DFT results

| Formula | Symmetry | Case | Method | Remark | Result |
|---|---|---|---|---|---|
| monoclinic HfO2 | P21/c, no. 14 | Pd on the Hf site, total magnetization (μB): 0 for q = 0, 1 for q = -1 | HISS + one-dimensional multiphonon theory with HSE06 coupling | the host also self-traps holes; other routes probably dominate; depends on where the coupling is taken; such values missed their lab check badly, and real capture can be far faster | direct multiphonon-emission cross section for valence-band hole capture at 300 K, q = -1 1.2e-20 cm² |
| gas-phase reaction Ta(NEtMe)5 + HF → TaF(NEtMe)4 + HNEtMe | - | - | ωB97M(2)//PBE0-D3(BJ) | not checked against measurements | reaction enthalpy ΔH_r at T = 298 K -110.1 kJ mol⁻¹ |
| otherwise H-covered Si(001) with a (2×1) reconstruction | - | reaction Cl* + H* → HCl(g) (recombinative desorption) with one atom from each of two neighbouring top atoms that aren't dimerised (SiH-Cl and GeH-H), 2.36 nm² supercell | transition-state theory on RPBE//r2SCAN+rVV10 | r2SCAN+rVV10 missed its lab check on barriers; a lower path may exist | log10 of k in 1/s for the activated step at a temperature of 400 °C -0.5; log10 of k in 1/s for the activated step at a temperature of 600 °C 2.6; log10 of k in 1/s for the activated step at a temperature of 800 °C 4.6; log10 of k in 1/s for the activated step at a temperature of 1000 °C 5.9 |
| amorphous In2O3 with one O atom replaced by N | - | site mean | DD-PBE0 | a learned potential made the glass; not checked against measurements, and a related check on crystals missed | (+1/-1) level's depth below the conduction band minimum 0.56 eV; (+1/-1) level relative to the valence band maximum 2.06 eV |
| surface reaction Ni(CO)4(a) → Ni(CO)3(a) + CO(a) on NiSi(010) terminated by both Ni and Si atoms (cell with b < a < c) | - | - | r2SCAN+rVV10//rev-vdW-DF2 | the same calculation in rev-vdW-DF2 missed its lab check; it probably has a faster way to split | E_TS − E_IS, with the adsorbed reactant as initial state 0.27 eV; E_TS − E(gas-phase reactant) -1.67 eV |
| wurtzite Al0.75Sc0.25N with Zn on 8.33% of the cation sites and Si on 8.33% of the cation sites | - | stress-free, one quasi-random Al28Sc12Si4Zn4N48 cell, uniform polarization reversal through the layered hexagonal structure | DFT (PBEsol) | the same calculation in r2SCAN+rVV10 missed its lab check; real films switch at far lower fields | intrinsic coercive field from max. dE/dP along the path, forward switching 15.4 MV/cm; intrinsic coercive field from the maximum slope of the switching path, backward 15.4 MV/cm |
| Sc,H-codoped polar orthorhombic HfO2 (Pca2₁) with Sc on 3.12% of cation sites and H on 1.56% of anion sites | - | unstressed, disorder represented by a single Hf31ScO63H quasirandom cell | DFT (PBEsol) | not checked against measurements | tr(ε_∞)/3 5.14 |
| gaseous Ca(triaz)2 | - | triaz: 1,3-diisopropyltriazenido | PBE0-D3(BJ) | - | permanent electric dipole moment 0.02 D; HOMO energy level -5.90 eV; calculated HOMO/LUMO gap, ΔE_H-L 5.39 eV; zero point energy 1067.3 kJ mol⁻¹; molar entropy under standard conditions of pressure, 298 K 715 J/(mol K); ω of the strongest IR band (harmonic) 1418 cm^-1 |
| quartz (O2Si) | P3221, no. 154 | P on the Si site neighboring C on the Si site, charge 0, spin 1/2, about C1 symmetry, nucleus: P with 4 O at 1.45 to 1.58 Å, part of the defect, 4.01 Å from the atom with the most spin | hybrid DFT (HSE06) | this charge is never the stable one; the isotropic part lacks core polarization | A_iso(³¹P) 1.17 MHz; ³¹P dipolar HFC A_dip (A∥ = A_iso + 2A_dip) 0.40 MHz |
| gas-phase reaction Zn(mmp)2 → Zn(mmp) + mmp | - | mmp: 1-methoxy-2-methyl-2-propoxo | a collision-limit estimate on CCSD(T)//PBE0-D3(BJ) | not checked against measurements | upper-limit estimate of log10(k_∞ / s⁻¹) at T = 200 °C -26.1; upper-limit estimate of log10(k_∞ / s⁻¹) at T = 300 °C -17.8; upper-limit estimate of log10(k_∞ / s⁻¹) at T = 400 °C -11.9 |
| a single Al adatom on Al(110) | - | - | transition-state theory on PBEsol with r2SCAN+rVV10's prefactor | the same calculation in r2SCAN+rVV10 missed its lab check on barriers | hopping rate per path in the second easiest direction at 25 °C 0.00049 s⁻¹; hopping rate per path in the second easiest direction at 100 °C 0.78 s⁻¹; hopping rate per path in the second easiest direction at 250 °C 3500 s⁻¹; hopping rate per path in the second easiest direction at 400 °C 370000 s⁻¹ |
| Si dangling bond with two Si and one O back bonds near the interface of Si(001) with a HfO2/SiO2 stack | - | 0.6 Å into the Si from interface 1, the upper (001) face of Si against SiO2, total charge 0, reaction: Si-H + NH3 → Si-NH2 + H2 | hybrid DFT (HSE06) | one path at one site in one model; not checked against measurements | forward reaction barrier 1.43 eV; E_a,rev 1.45 eV; reaction energy, ΔE -0.02 eV |
| gaseous Se(vinyl)Cl | - | name: chloro(vinyl)selenium | CCSD(T)//ωB97X-D3(BJ) | not checked against measurements | first vertical ionization energy 8.72 eV; adiabatic ionisation potential (AIP) 8.65 eV; electron affinity (vertical) 0.23 eV; EA_adiab 1.60 eV; vertical photodetachment energy of the anion 2.91 eV |
| La-doped polar orthorhombic ZrO2 (Pca2₁) with La on 12.5% of cation sites and charge-compensating vacancies on 3.12% of O sites | - | zero external stress, one Zr28La4O62 SQS supercell, one domain, index 1 for the long axis and 3 for the polar axis, pointing along P relative to fluorite | DFT (r2SCAN) | not checked against measurements; the polar phase is strongly distorted | elastic stiffness constant C44 65 GPa; elastic stiffness constant C55 54 GPa; elastic stiffness constant C66 73 GPa |
| single Ir adatom on the Ru(10-10) surface | - | - | r2SCAN+rVV10 | this method missed its lab check on metal adatoms; the slab's magnetism may be an artefact | adatom adsorption energy, E_ads = E(slab+atom) − E(slab) − E(atom) -6.755 eV |
| an N dangling bond (backed by two Si) with added H near the interface of SiO2 on Si3N4 (model 2) | - | 0.9 Å into the amorphous Si3N4 from interface 2 | hybrid DFT (HSE06) | one site in one model; a lower structure may be missing; not checked against measurements | E_b(H) at constant q = 0 (vs. free H atom, E_b > 0 means bound) 4.89 eV; binding energy E_b referenced to an isolated H atom, positive for a bound state, for the Fermi level at the valence band maximum of amorphous Si3N4 4.89 eV; H binding energy with E_F at midgap of a-Si3N4 (free-atom reference, positive = bound) 3.66 eV; E_bind of H (isolated-atom reference, positive = stable against loss of the atom), E_F at the amorphous Si3N4 CBM 1.44 eV |